1. bare diamond(100), with symmetric dimers (2×1), B atom (in BCl2; bonded to 2 Cl, and to C of the surface) of reacted BCl3 (split into BCl2 (on C) and Cl (on C)), coverage 0.99 per nm²: HSE06 ΔSCF on r2SCAN+rVV10 geometries (remark: not checked against measurements; other products may be lower; less sure, as electrons probably drifted into a level that the hole pulls down) B 1s binding energy shift relative to B bonded to 3 Cl in gas-phase BCl3 -2.45 eV
2. hafnon (hafnium silicate), silicon-boron pair (Si_Hf–B_Si), charge -1, atom: B with 4 O at 1.45 to 1.57 Å, part of the defect: PBEsol ΔSCF on r2SCAN geometries (remark: such values missed their lab check, which had only other elements) B 1s core-level binding energy shift relative to substitutional B on the Si site in charge state -1 0.34 eV